Computed values

When hexagonal TiRhSn intermetallic (space group P6₃/mmc) is calculated with r2SCAN, the ρλ product along [001] is 4.975 10⁻¹⁶ Ω m².
When orthorhombic Ru₃Ir intermetallic (space group Pmm2) is calculated with LDA, the atomic volume is 13.2 Å³/atom.
When monoclinic Sn₄SiGe₃ (space group Cm) (+0.5% uniaxial strain along [001]) is calculated with PBEsol+D3, the theoretical bandgap energy is 0.00 eV.
When VAs4 (space group C2/c) is calculated with HSE06, the theoretical bandgap energy is 0.00 eV.